First-principles data

Ba2In2Bi2As in C2/m; r2SCAN+rVV10; ⟨ε2^inter⟩ (800–2500 nm): 16
BaRu2C2 in No. 70; r2SCAN meta-GGA; ⟨ε2^inter⟩ (800–2500 nm): 19
TaRuAs in No. 187; r2SCAN meta-GGA; ⟨ε2^inter⟩ (800–2500 nm): 35
LaCo2PN in Cmcm; r2SCAN meta-GGA; ⟨ε2^inter⟩ (800–2500 nm): 29
La6Os2PtBr3 in No. 12; r2SCAN+rVV10; ⟨ε2^inter⟩ (800–2500 nm): 12
Zr2PdPtCu2In2 in No. 115; r2SCAN meta-GGA; ⟨ε2^inter⟩ (800–2500 nm): 25
SrNiAl3 in No. 62; r2SCAN meta-GGA; ⟨ε2^inter⟩ (800–2500 nm): 36
HfZr2Au6 in No. 12; r2SCAN meta-GGA; ⟨ε2^inter⟩ (800–2500 nm): 28